Simulation summary

MgO (space group No. 225), Fe-on-Mg substitution (Fe_Mg), charge +1, spin 5/2, about Oh symmetry, nucleus: Fe with 6 O at 2.05 Å, part of the defect and with the most spin by DD-PBE0 on HSE06 geometries (remark: transition-metal guests' couplings missed their lab check; the orbital term is left out, and may be large) => ⁵⁷Fe Fermi contact coupling -22.4 MHz, anisotropic ⁵⁷Fe hyperfine coupling constant b (A∥ = a + 2b) 0.00 MHz
an adatom of Br on free-standing monolayer 2H-MoTe2 by HSE (remark: such sites, shapes and spins missed their lab check) => height of the Br atom above the outermost atomic plane (q = 0) 2.63 angstrom, Bader charge on Br (q = 0) -0.43 e, net spin magnetic moment (q = -1) 0.0 μ_B, d(Br–Te) to the nearest neighbour at q = -1 3.34 angstrom, height of the Br atom above the outermost atomic plane (q = -1) 2.66 angstrom, Bader charge on Br (q = -1) -0.71 e
H2/GaN(0001) with OH and H2O on the top-layer Ga atoms in a 3:1 ratio, molecular adsorption, coverage 0.95 nm⁻² by r2SCAN+rVV10 (remark: the slab has an unscreened polarization field; the surface is metastable, as it has a lower form) => E_def(surface) 0.00 eV, adsorbate deformation energy 0.00 eV, interaction energy of the deformed adsorbate and surface -0.07 eV, Ec^nl contribution to E_ads -0.03 eV, change in vibrational zero-point energy (ZPE) due to adsorption 0.06 eV, highest harmonic ν̃ of the adsorbate 4357 cm-1
zero-bias MIM junction of FE HfO2(001) (Pca2_1) with W(110) on both sides, 8 cation planes, bcc W electrodes strained to the film, abrupt interfaces, single domain, P relative to cubic fluorite, top interface with 1/2 O removed and 1/2 N added per outermost cation, P pointing toward the top interface by RPBE on r2SCAN+rVV10 geometries (remark: not checked against measurements) => electron barrier shift ΔΦe at the upper interface (nonstoichiometric minus stoichiometric) -0.90 eV